[HSE06] corundum (alumina), defect pair of a gallium-on-aluminum substitution and a missing aluminum atom, charge -1, spin 1, about C1 symmetry, nucleus: O with 3 Al at 1.87 to 1.99 Å, with the most spin: net p spin on the atom (in its PAW sphere) = 0.655 electrons
[HSE06] β-Ga2O3 in C2/m, Be on Ga's site next to Cl on O's site, charge +1, spin 1/2, on the Ga site with 4 O at a mean 1.84 Å and the O site with 3 Ga at a mean 1.91 Å, about C1 symmetry, nucleus: Be with 3 O at 1.57 to 1.68 Å and 1 Cl at 2.15 Å, part of the defect, 1.68 Å from the atom with the most spin: net p spin on the atom (in its PAW sphere) = -0.006 electrons